First-principles data

Formula; Case; Theory; Remark; Log10 of the rate of crossing the barrier in s⁻¹ (from the gas at 1 Torr, per free site, 25 °C); Log10 of the rate of crossing the barrier in s⁻¹ (from the gas at 1 Torr, per free site, 250 °C); Log10 of the rate of crossing the barrier in s⁻¹ (from the gas at 1 Torr, per free site, 600 °C); Log10 of the rate constant of crossing the barrier in s⁻¹ (from the adsorbed state, 25 °C)
F-Si(110) surface with each top Si atom singly terminated; etch step (*Si)(*SiF)2SiF + HF(g) → (*SiF)2SiF2 + *SiH (HF breaking the Si-Si back bond), 1.25 nm² cell; transition-state theory on HSE06-D3(BJ)//r2SCAN+rVV10 with a ωB97M-V cluster correction; r2SCAN+rVV10 missed its lab check on barriers; -22.3; -11.4; -5.5; -15.6